Calculated properties

optB88-vdW//r2SCAN+rVV10 run on amorphous HfO2 with 6.7 OH per 100 Å² of surface, reaction [C3H7O]* + HfCl4 → Cl* + [C3H7O]HfCl3 at a full inhibitor layer of isopropanol (bound by iPrOH + OH* → C3H7O* + H2O; 5.0 per nm²), slab cell with a surface area of 1.19 nm² (remark: not checked against measurements; one patch of a glass that a learned potential made; other bonds change too) finished: final-state energy with products adsorbed, relative to reactants at infinite separation = -0.76 eV, reaction energy to the fully separated products, referenced to the separated reactants = 0.23 eV
rev-vdW-DF2//r2SCAN+rVV10 run on clean TiN(100), reaction Ru(cymene)(chd) → Ru(chd)* + cymene* (Ru(cymene)(chd) = (1,3-cyclohexadiene)(p-cymene)ruthenium) at a full inhibitor layer of bis(dimethylamino)dimethylsilane (bound by SiMe2(NMe2)2 → SiC4H12N* + C2H6N*; 1.1 per nm²), less one molecule per cell,, slab cell with a surface area of 1.78 nm² (remark: not checked against measurements) finished: final-state energy with products adsorbed, relative to reactants at infinite separation = -1.44 eV